zincite (ZnO), point defect S_O, charge +1, spin 1/2, about C1 symmetry, nucleus: S with 4 Zn at 2.26 to 2.28 Å, part of the defect and with the most spin by HSE06 (remark: this charge is never the stable one; not fully relaxed; probably depends on the cell's size; sensitive to the k-mesh) => C_Q(³³S) -20.6 MHz, η 0.02, Voronoi spin population of the atom 0.290 electrons, PAW-sphere s spin population of the atom 0.005 electrons, PAW-sphere p spin population of the atom 0.197 electrons
HfO₂ (Pca2₁), (Ti_Hf + F_O) complex, charge -1, spin 1, on the O site with 3 Hf at a mean 2.10 Å, about C1 symmetry, nucleus: O with 3 Hf at 2.10 to 2.16 Å and 1 Ti at 2.19 Å, 2.19 Å from the atom with the most spin by r²SCAN on HSE06 geometries (remark: the electron may be partly the host's own; the sign means little, as η is near 1) => nuclear quadrupole coupling constant of ¹⁷O -1.07 MHz
Ta₂C (P3̄m1), Ga in solid solution, rich limits set by the pure elements or spontaneous vacancies, ignoring other compounds by r2SCAN (remark: this method missed its lab check) => Q (V_Ta mechanism, equilibrium, Ta-rich, from the most stable site) 8.35 eV, Q (V_Ta mechanism, equilibrium, C-rich, from the most stable site) 7.26 eV
single Ir atom adsorbed at an A-type, square-microfaceted step of Ni(111) by transition-state theory on RPBE (remark: the same calculation in r2SCAN+rVV10 missed its lab check on barriers) => rate constant k(25 °C) per path for descent of the step by hopping 0.0053 s⁻¹, rate constant k(100 °C) per path for descent of the step by hopping 4.4 s⁻¹, rate constant k(250 °C) per path for descent of the step by hopping 9400 s⁻¹, rate constant k(400 °C) per path for descent of the step by hopping 650000 s⁻¹
corundum (Al₂O₃), (Hᵢ + Si_Al) complex, net spin 0 μB at charge +2 and 1 μB at charge +1 by DD-r²SCAN (remark: it has rearranged away from the named sites; one charge is never the lowest (negative U); the pair isn't bound at some charges; such values missed their lab check) => vertical photoionization energy for electron emission from charge state +1 7.98 eV, photon energy of vertical emission on hole capture at charge +1, if radiative 2.17 eV
wurtzite-type ZnO containing Zr at 2.08% of cation sites and charge-balancing cation vacancies at 2.08% of cation sites, stress-free, one quasi-random Zn46ZrO48 cell, lowest unconstrained path found for polarization reversal in 48 formula units by PBEsol (remark: not checked against measurements) => transition-state energy for polarization switching, relative to the initial polar state 48.0 meV per formula unit
single V adatom on clean AlN(101̄0) by rev-vdW-DF2 (remark: the same calculation in r2SCAN+rVV10 missed its lab check on metal adatoms) => E_ad, free-atom reference (negative for exothermic adsorption) -3.387 eV
SiO₂(101) (α-cristobalite, 4.9 single silanols/nm²), band of the Al-O stretch of O bonded to Al and Hf (mixed with the Hf-O stretch of OH bonded to Hf; one mode per cell) at the reacting site after the step Hf-O-H* + AlMe3 → Hf-O-AlMe2* + CH4 (earlier: HfCl4 binds at O-H and loses Cl as HCl, then H2O replaces the grafted group's Cl with OH, releasing HCl (three times)), 1.6 nm² cell by r²SCAN+rVV10 (remark: the product may have lower forms; less sure, as it couples to atoms that were held) => weight of the assigned motion in the band 30 %
Co(acac)3 adsorbed on Si-terminated CoSi2(111) precovered with 4.0 I per nm², 1.49 nm² cell, acac: acetylacetonate by rev-vdW-DF2 => net charge of the adsorbed species by Bader analysis -0.08 e, ΔΦ_ads -0.26 eV, wavenumber of the stiffest harmonic adsorbate mode 3113 cm^-1
Ta (Im-3m), Br trapped at a vacancy, vacancies in equilibrium, under 1 bar each of HBr and H2, if no compound forms by r2SCAN (remark: not checked against measurements) => log10 of the bromine solubility (atoms per host atom) at 100 °C -38.4, log10 of the bromine solubility (atoms per host atom) at 400 °C -22.8, log10 of the bromine solubility (atoms per host atom) at 800 °C -15.4
bromellite (BeO), point defect Er_Be by G0W0 from r²SCAN + r²SCAN relaxation energies (remark: an unsure finite-size correction; a charge may not be stable; the host's gap may be too narrow; the carriers probably lie mostly on the host's atoms; not converged with the cell's size; not checked against measurements; 4f levels left out) => (2−/3−) triple acceptor level above the valence band 9.80 eV
H-terminated 3C-SiC(001)-(2×1), reaction SiCl2(g) + H* → SiHCl2* (insertion in a surface bond) at a surface Si atom, 1.52 nm² cell by RPBE//r²SCAN+rVV10 (remark: not checked against measurements) => activation energy from the adsorbed state 0.68 eV, E_TS − E(separated reactants) 0.88 eV, barrier for the reverse reaction 1.65 eV, energetic span δE, max(E_j − E_i) with state j after state i 0.88 eV
first activated complex formed as H₃PO₄ splits the indium–nitrogen bond of In(OH)F(H₂O)-NHIn(OH)₂(H₂O) (a cluster mimicking InN) in aqueous solution, 3 further explicit waters, etchant at 1 mol/L, a path on which the metal first binds the new group; at this point: In-O forms by B3LYP-D4/C-PCM => length of the In–N bond to the leaving group 2.168 Å, absolute value of the imaginary frequency 83 cm^-1, forming In–O bond distance 2.865 Å, angle of the bond being formed to the leaving-group bond 76 °
Co(0001) with 1.2 F per nm² on its terrace, etch step *Co + *F → CoF(g) (the Co is an adatom, and takes F from the terrace), 0.84 nm² cell by rev-vdW-DF2//r²SCAN+rVV10 (remark: not checked against measurements; its electronic state is in doubt) => energy change to the adsorbed product in its lowest-energy binding mode found -0.33 eV
bulk ZnSe (F-43m) in which Al substitutes for 6.25% of the Zn (N_Al = 1.4×10²¹ cm⁻³), periodic array of neutral dopants, at the undoped r2SCAN lattice, no spin-orbit coupling by r2SCAN (remark: the same calculation in HSE06 missed its lab check) => computed Δ(E_C − E_V) of the pristine host with the same density n of jellium-compensated electrons -0.029 eV
short-circuited W(110)/ZrO₂(001)/W(110) capacitor with a polar Pca2_1 film, 8 cation planes thick, bcc W strained to fit the film, abrupt single-domain model, polarization counted from cubic fluorite, with 1/2 O removed and 1/2 N added for each outermost cation at its top interface, polarized away from the top interface by PBEsol on r²SCAN+rVV10 geometries (remark: the same calculation in HSE06 missed its lab check) => electron SBH at the interface on the tail side of the polarization vector 1.22 eV, electron barrier Φ_e at the interface with positive bound polarization charge 1.62 eV, hole barrier Φ_h at the interface with negative bound polarization charge 2.63 eV, hole barrier height for polarization directed toward the interface 2.22 eV